Computed values

Formula; Case; Functional; Remark; Result
RuO4 adsorbed on Al-terminated RuAl(100); -; rev-vdW-DF2; the surface itself rearranges; "zero-point energy change on adsorption (ΔZPE) 0.01 eV; work function change upon adsorption at one adsorbate per 1.07 nm² 1.34 eV; highest adsorbate normal-mode frequency (harmonic approximation) 522 cm-1"
chd adsorbed on Ni(111); chd: 1,3-cyclohexadiene; rev-vdW-DF2; -; "zero-point energy change on adsorption (ΔZPE) -0.04 eV; q_Bader(ads) -0.24 e; work function change upon adsorption at one adsorbate per 0.85 nm² -1.17 eV; highest adsorbate normal-mode frequency (harmonic approximation) 3026 cm-1"
Al(Me-amd)(C2H5)2 adsorbed on Al/Co-terminated CoAl(110); Me-amd: N,N'-dimethylacetamidinate; rev-vdW-DF2; -; "zero-point energy change on adsorption (ΔZPE) 0 eV; q_Bader(ads) -0.21 e; work function change upon adsorption at one adsorbate per 1.6 nm² -0.84 eV; highest adsorbate normal-mode frequency (harmonic approximation) 3071 cm-1"
Rh(hfac)(CO)2 adsorbed on Rh(211); hfac: hexafluoroacetylacetonate; rev-vdW-DF2; -; "zero-point energy change on adsorption (ΔZPE) -0.12 eV; q_Bader(ads) -0.89 e; work function change upon adsorption at one adsorbate per 1.78 nm² 0.57 eV; highest adsorbate normal-mode frequency (harmonic approximation) 3068 cm-1"
C2H4 on Al/Rh-terminated RhAl(110); -; rev-vdW-DF2; -; "zero-point energy change on adsorption (ΔZPE) 0.06 eV; q_Bader(ads) -0.17 e; work function change upon adsorption at one adsorbate per 1.01 nm² -0.44 eV; highest adsorbate normal-mode frequency (harmonic approximation) 3090 cm-1"
SiO adsorbed on the Si-terminated Mo3Si(110) surface; -; rev-vdW-DF2; -; "zero-point energy change on adsorption (ΔZPE) 0.05 eV; q_Bader(ads) -0.83 e; work function change upon adsorption at one adsorbate per 1.35 nm² 0.14 eV; highest adsorbate normal-mode frequency (harmonic approximation) 810 cm-1"
cyclo[C(CCH2)CHCHCHCH] adsorbed on Al/Ir-terminated IrAl(110); -; rev-vdW-DF2; -; "zero-point energy change on adsorption (ΔZPE) 0.05 eV; q_Bader(ads) -0.97 e; work function change upon adsorption at one adsorbate per 1.02 nm² -0.83 eV; highest adsorbate normal-mode frequency (harmonic approximation) 3108 cm-1"
BH2Cl adsorbate on Cu(111); -; rev-vdW-DF2; -; "zero-point energy change on adsorption (ΔZPE) 0.02 eV; q_Bader(ads) -0.39 e; work function change upon adsorption at one adsorbate per 0.9 nm² -0.02 eV; highest adsorbate normal-mode frequency (harmonic approximation) 2214 cm-1"
CH3CH(CH3)CH2CH(CH3)CH3 adsorbate on Ru(10-15); -; rev-vdW-DF2; -; "zero-point energy change on adsorption (ΔZPE) -0.06 eV; q_Bader(ads) 0.04 e; work function change upon adsorption at one adsorbate per 1.35 nm² -0.97 eV; highest adsorbate normal-mode frequency (harmonic approximation) 3013 cm-1"
cyclo[CH(CH3)CH2CH2CH2CH2] adsorbed on Hf/N-terminated HfN(100); -; rev-vdW-DF2; the program warned about an electronic state; "zero-point energy change on adsorption (ΔZPE) -0.03 eV; q_Bader(ads) -0.12 e; work function change upon adsorption at one adsorbate per 1.03 nm² -0.38 eV; highest adsorbate normal-mode frequency (harmonic approximation) 2998 cm-1"
CH3CHCH2 adsorbed on Si-terminated C49-TiSi2(021) (axes a < c < b); -; rev-vdW-DF2; -; "zero-point energy change on adsorption (ΔZPE) 0.03 eV; q_Bader(ads) -1.14 e; work function change upon adsorption at one adsorbate per 1.36 nm² -0.44 eV; highest adsorbate normal-mode frequency (harmonic approximation) 2996 cm-1"
CH3CH(CH3)NCCHNC(CH3)CH3 on Co/Si-terminated CoSi(100); -; rev-vdW-DF2; -; "zero-point energy change on adsorption (ΔZPE) 0.05 eV; q_Bader(ads) -1.57 e; work function change upon adsorption at one adsorbate per 1.56 nm² -0.80 eV; highest adsorbate normal-mode frequency (harmonic approximation) 3086 cm-1"
molecularly adsorbed 1,3-cyclopentadiene on Pt(111); -; rev-vdW-DF2; -; "zero-point energy change on adsorption (ΔZPE) 0.06 eV; q_Bader(ads) 0.15 e; work function change upon adsorption at one adsorbate per 1.29 nm² -0.94 eV; highest adsorbate normal-mode frequency (harmonic approximation) 3089 cm-1"
SiF3N(CH3)2 on Si-terminated MnP-type RhSi(011), axes b < a < c; -; rev-vdW-DF2; -; "zero-point energy change on adsorption (ΔZPE) 0.04 eV; q_Bader(ads) -0.05 e; work function change upon adsorption at one adsorbate per 1.58 nm² -0.63 eV; highest adsorbate normal-mode frequency (harmonic approximation) 3033 cm-1"
CH2NH on Si/Ti-terminated Ti5Si3(0001); -; rev-vdW-DF2; the program warned about an electronic state; "zero-point energy change on adsorption (ΔZPE) 0.03 eV; q_Bader(ads) -1.20 e; work function change upon adsorption at one adsorbate per 1.44 nm² -0.40 eV; highest adsorbate normal-mode frequency (harmonic approximation) 3241 cm-1"
Si3H8 adsorbed on Si-terminated ZrSi2(021) (axes c < a < b); -; rev-vdW-DF2; "a pose with a barely broken bond is lower; some starts fell apart, so it may be short-lived"; "zero-point energy change on adsorption (ΔZPE) 0.02 eV; q_Bader(ads) -0.17 e; work function change upon adsorption at one adsorbate per 0.92 nm² -0.42 eV; highest adsorbate normal-mode frequency (harmonic approximation) 2162 cm-1"
IrF6 adsorbate on Ir(211); -; rev-vdW-DF2; some starts fell apart, so it may be short-lived; "zero-point energy change on adsorption (ΔZPE) -0.01 eV; q_Bader(ads) -1.29 e; work function change upon adsorption at one adsorbate per 1.09 nm² 1.62 eV; highest adsorbate normal-mode frequency (harmonic approximation) 642 cm-1"
MoO2 adsorbate on Mo(110); -; rev-vdW-DF2; some starts fell apart, so it may be short-lived; "zero-point energy change on adsorption (ΔZPE) 0.03 eV; q_Bader(ads) -1.75 e; work function change upon adsorption at one adsorbate per 1.12 nm² -0.35 eV; highest adsorbate normal-mode frequency (harmonic approximation) 459 cm-1"
CH2CHNH2 adsorbed on the Si-terminated NiSi2(111) surface; -; rev-vdW-DF2; -; "zero-point energy change on adsorption (ΔZPE) 0.08 eV; q_Bader(ads) -1.15 e; work function change upon adsorption at one adsorbate per 1.15 nm² -0.95 eV; highest adsorbate normal-mode frequency (harmonic approximation) 3344 cm-1"
CO/ScSi(010) (Sc/Si-terminated, axis convention c < a < b); -; rev-vdW-DF2; the program warned about an electronic state; "zero-point energy change on adsorption (ΔZPE) 0.05 eV; q_Bader(ads) -1.01 e; work function change upon adsorption at one adsorbate per 1.16 nm² 0.46 eV; highest adsorbate normal-mode frequency (harmonic approximation) 1449 cm-1"
SiCl3OC(CH3)(CHC(CH3)(O)) adsorbed on Ru/Si-terminated CsCl-type RuSi(110); -; rev-vdW-DF2; a lower, chelated state may have been missed; "zero-point energy change on adsorption (ΔZPE) -0.01 eV; q_Bader(ads) -1.02 e; work function change upon adsorption at one adsorbate per 1.7 nm² -0.31 eV; highest adsorbate normal-mode frequency (harmonic approximation) 3055 cm-1"
Co(tmeda)Cl2 adsorbed on Si-terminated CoSi2(111); tmeda: tetramethylethylenediamine; rev-vdW-DF2; some starts fell apart, so it may be short-lived; "zero-point energy change on adsorption (ΔZPE) -0.03 eV; q_Bader(ads) -0.64 e; work function change upon adsorption at one adsorbate per 1.49 nm² -0.87 eV; highest adsorbate normal-mode frequency (harmonic approximation) 3062 cm-1"
Mo(N(CH3)2)4 adsorbed on Si-terminated hexagonal MoSi2(10-11); -; rev-vdW-DF2; -; "zero-point energy change on adsorption (ΔZPE) 0.21 eV; q_Bader(ads) -0.71 e; work function change upon adsorption at one adsorbate per 1.78 nm² -1.39 eV; highest adsorbate normal-mode frequency (harmonic approximation) 3056 cm-1"
CH3C(CH2)NH2 adsorbed on Al/Ni-terminated NiAl(110); -; rev-vdW-DF2; -; "zero-point energy change on adsorption (ΔZPE) 0.05 eV; q_Bader(ads) -0.07 e; work function change upon adsorption at one adsorbate per 0.94 nm² -1.04 eV; highest adsorbate normal-mode frequency (harmonic approximation) 3405 cm-1"